Calculated properties

According to LAK on r2SCAN geometries, a Zn atom (bonded to 4 O; 2.59 Å from the defect) at interstitial H (charge -1; as a hydroxyl; nearest metals Zn at 2.5 Å, Zn at 2.6 Å, Zn at 2.6 Å, In at 2.7 Å and In at 2.8 Å) in amorphous indium-zinc oxide (2:1 In:Zn) (remark: such values missed their lab check; a learned potential made the glass; it may ionize in a larger cell; metals trap two of the electrons, and in HSE06 such forms are almost never as stable as charge +1) has a QCC C_Q for Zn-67 of 35.2 MHz. According to r2SCAN, a Zn atom (with a share of the trapped electrons; neighbours O at 1.85 and 2.36 Å; nearest metal Ga at 2.39 Å; 1.89 Å from the defect) at an O vacancy (charge 0; the missing O was bonded to 2 Ga and 1 Zn; nearest metals Ga at 1.7 Å, Zn at 1.9 Å, Ga at 2.9 Å, Ga at 3.0 Å and Ga at 3.6 Å) in amorphous Ga-Zn oxide (Ga:Zn = 1:1) (remark: such values missed their lab check; a learned potential made the glass; includes a lasting rearrangement of the glass) has a QCC C_Q for Zn-67 of -53.4 MHz and a quadrupolar asymmetry parameter ηQ of 0.36. At the LAK on r2SCAN geometries level, a Zn atom (bonded to 4 O; 2.29 Å from the defect) at interstitial H (charge +1; as a hydroxyl; nearest metals Zn at 2.3 Å, Zn at 2.4 Å, Ga at 2.5 Å, Zn at 2.8 Å and Zn at 3.0 Å) in amorphous gallium-zinc oxide (1:2 Ga:Zn) (remark: such values missed their lab check; a learned potential made the glass) shows a QCC C_Q for Zn-67 of -18.3 MHz. At the r2SCAN level, a Zn atom (bonded to 4 O; 3.58 Å from the defect) at an O vacancy holding two H (charge +2; as one H on metal and a hydroxyl; the missing O was bonded to 2 In and 2 Zn; nearest metals Zn at 1.9 Å, In at 2.4 Å, Zn at 2.7 Å, In at 2.7 Å and Zn at 3.1 Å) in amorphous indium-zinc oxide (1:2 In:Zn) (remark: such values missed their lab check; a learned potential made the glass) shows a QCC C_Q for Zn-67 of 25.3 MHz and a quadrupolar asymmetry parameter ηQ of 0.69.